Calculated properties

At the r²SCAN+U level, LiCu2UCl8 (P-1) shows a magnitude of m$_{s}$(Cu) with SOC of 0.36 Bohr magnetons, a magnitude of m$_{s}$(U) with SOC of 1.74 Bohr magnetons and a total spin moment (SOC included) of 0.91 μB per formula unit. At the DFT-r2SCAN level, MnRhPtGa (I-4m2, No. 119) shows a magnitude of m$_{s}$(Mn) with SOC of 3.92 Bohr magnetons. At the r²SCAN+U+rVV10 level, C12H16I3KMnO15 (P1, #1) shows a magnitude of m$_{s}$(Mn) with SOC of 4.28 Bohr magnetons and a total spin moment (SOC included) of 5.00 μB per formula unit. According to r²SCAN+rVV10, RbCeZnTe$_{3}$ (Cmcm, No. 63) has a magnitude of m$_{s}$(Ce) with SOC of 1.04 Bohr magnetons. At the r²SCAN+U level, Rb$_{2}$NaNpF$_{6}$ (C2/m, No. 12) shows a magnitude of m$_{s}$(Np) with SOC of 3.30 Bohr magnetons and a total spin moment (SOC included) of 3.88 μB per formula unit. According to DFT-r2SCAN, CoRhIr2 (I-4m2) has a magnitude of m$_{s}$(Co) with SOC of 2.03 Bohr magnetons. According to r²SCAN+rVV10, Li$_{2}$LaNpTe$_{4}$ (P2/m, No. 10) has a magnitude of m$_{s}$(Np) with SOC of 3.69 Bohr magnetons. According to DFT-r2SCAN, YCu$_{4}$Au$_{3}$O$_{12}$ (Im-3, No. 204) has a magnitude of m$_{s}$(Cu) with SOC of 0.79 Bohr magnetons.